Calculated properties

## Zn on the Sc sublattice at the Σ5 (310)[001] symmetric tilt GB of Cu3Au-type Al₃Sc, substituting for Sc 3.7 Å from the boundary plane, one solute atom per 1.06 nm²
DFT (r2SCAN) results
remark: not checked against measurements
ΔE_seg from a substitutional site in bulk Al₃Sc (negative = attractive): -0.36 eV